First-principles data

DFT-PBE run on InSbTe3 (space group P-1), neutral antimony antisite on the tellurium site (Sb_Te) (next to 3 In, 2 Sb and 1 Te), 30-atom cell, chemical potentials of the pure elements finished: defect formation energy = 0.41 eV
DFT-PBE run on TaAsBr, neutral As vacancy in a sheet, 36-atom cell, from the pure elements finished: defect formation energy = 1.22 eV
DFT-PBEsol run on ordered Ge0.75Si0.25O2 (space group P2), neutral vacant germanium site (Va_Ge) (site 2 of 3), 24-atom cell, chemical potentials of the pure elements finished: defect formation energy = 10.90 eV
DFT-PBE run on Al6P5N (space group P31m), neutral nitrogen antisite on the phosphorus site (N_P) (site 1 of 2), 36-atom cell, chemical potentials of the pure elements finished: defect formation energy = -0.39 eV
PET-OMat-S (machine-learned potential) run on ordered Ge0.5Si2.5N4 (space group Pm), neutral vacant silicon site (Va_Si) (site 3 of 5), 28-atom cell, chemical potentials of the pure elements finished: defect formation energy = 11.20 eV
PBE+D3(BJ) run on 2H-MoS2 (space group P6_3/mmc), neutral vacant molybdenum site (Va_Mo), sulfur-rich, 24 atoms/cell finished: defect formation energy = 3.91 eV
revPBE run on TiTaNbC3 (space group P3m1), neutral niobium antisite on the titanium site (Nb_Ti), 24-atom cell, chemical potentials of the pure elements (remark: doubtful: it includes the strain energy of another functional's geometry) finished: defect formation energy = 0.71 eV
MACE-MPA-0 (machine-learned potential) run on Cu2Zn (space group I4/mmm), neutral interstitial oxygen (O_i), 27-atom cell, chemical potentials of the pure elements finished: defect formation energy = -0.35 eV